Formula & Space group & System & Functional & Remark & Result \\
\hline
Sc$_{2}$CuAl & No. 123 & neutral Al-site vacancy, 32-atom supercell & r²SCAN & - & electronic DOS in a window of about ±0.4 eV centered on the Fermi energy 0.719 states/eV per atom \\
CaMg2La & Fm-3m & neutral Mg vacancy, 32-atom cell & MS0 & - & electronic DOS in a window of about ±0.4 eV centered on the Fermi energy 0.839 states/eV per atom \\
LaNb$_{2}$Ni$_{9}$ & No. 12 & - & BEEF-vdW & - & electronic DOS in a window of about ±0.4 eV centered on the Fermi energy 1.148 states/eV per atom \\
ScHfPt$_{6}$ & No. 123 & neutral H at an interstitial site, 32-atom supercell & GGA-PBEsol & - & electronic DOS in a window of about ±0.4 eV centered on the Fermi energy 0.384 states/eV per atom \\
LaPt$_{2}$PdSi$_{2}$ & No. 12 & - & MGGAC & - & electronic DOS in a window of about ±0.4 eV centered on the Fermi energy 0.453 states/eV per atom \\
Sc$_{5}$Te$_{3}$ & No. 193 & Sc-site Zr (8-fold site), 10% Zr-doped & LDA (VWN) & - & electronic DOS in a window of about ±0.4 eV centered on the Fermi energy 0.874 states/eV per atom \\
Zr3Mn8Ga & P3m1 & neutral Zr vacancy (next to 12 Mn and 4 Zr), 36-atom cell & r²SCAN & doubtful & electronic DOS in a window of about ±0.4 eV centered on the Fermi energy 0.953 states/eV per atom; spin polarisation in the vicinity of the Fermi level -4.54 % \\
MoNiAl$_{10}$ & No. 148 & Ni-site Mn, site fraction 1/4 & HSE06 & - & electronic DOS in a window of about ±0.4 eV centered on the Fermi energy 0.351 states/eV per atom \\
copper germanium sulphide & No. 44 & Ge-site Si, site fraction 1/5 & r²SCAN & - & electronic DOS in a window of about ±0.4 eV centered on the Fermi energy 0.109 states/eV per atom \\
SrLa$_{2}$Cu$_{6}$ & No. 191 & - & GGA-PBEsol & - & electronic DOS in a window of about ±0.4 eV centered on the Fermi energy 0.596 states/eV per atom \\
La$_{2}$Pt$_{3}$HfGe$_{4}$ & No. 115 & Pt-site Al (4-fold site), 16.7% Al-doped & r²SCAN & - & electronic DOS in a window of about ±0.4 eV centered on the Fermi energy 0.412 states/eV per atom \\
D022 VPt$_{3}$ & - & Pt-site Zr (site 2 of 2), site fraction 1/27 & HSE06 & - & electronic DOS in a window of about ±0.4 eV centered on the Fermi energy 0.520 states/eV per atom; spin polarisation in the vicinity of the Fermi level 29.57 %; total spin magnetic moment of the cell 13.79 μB; highest spin magnetic moment among all atomic sites 1.901 μB \\